We ran LDA on r²SCAN+rVV10 geometries on a free-standing (001) film of 6 cation layers cut from polar orthorhombic (Pca21) Hf0.5Zr0.5O2 (polar axis c, Hf and Zr in alternate planes, 1×2 cell, with 2 × (OH⁻ added on the positive face and H⁺ added on the negative face), doped with 1 Mg for Hf and 1 O vacancy per 53 Å² cell, dopants in the outermost cation layer at the polarization's positive face) (remark: not checked against measurements) and found that its Mg dopant solution energy vs. rock-salt MgO taken in and monoclinic HfO2 expelled is 0.461 eV per Mg. We ran one-shot HSE06 on r²SCAN+rVV10 orbitals and geometries on an unsupported (10-10) nanosheet of 6 cation layers taken from the wurtzite polymorph of ZnO (P6_3mc) (bare 2×1 supercell of 34 Å² with 1 Mg substituting for Zn, dopants in cation layer 2 from the surface) (remark: not checked against measurements) and found that its solution energy (taking up rock-salt MgO and giving off wurtzite ZnO) is 0.153 eV per Mg. When a free-standing (100) film of 6 cation layers cut from polar orthorhombic (Pca21) HfO2 (polar axis c, 1×2 cell, bare, doped with 1 Mg for Hf and 1 O vacancy per 51 Å² cell, dopants in the second cation layer) is calculated with one-shot HSE06 on r²SCAN+rVV10 orbitals and geometries (remark: not checked against measurements), the Mg dopant solution energy vs. rock-salt MgO taken in and monoclinic HfO2 expelled is 0.731 eV per Mg. We ran PBEsol on r²SCAN+rVV10 geometries on a free-standing (110) film of 6 cation layers cut from rutile (P42/mnm) TiO2 (2×1 cell, bare, doped with 1 Mg for Ti and 1 O vacancy per 38 Å² cell, dopants in the middle layers) (remark: not checked against measurements) and found that its solution energy (taking up rock-salt MgO and giving off rutile TiO2) is 1.407 eV per Mg and its doping-induced change in vacuum-level offset (absolute value) is 0.33 eV.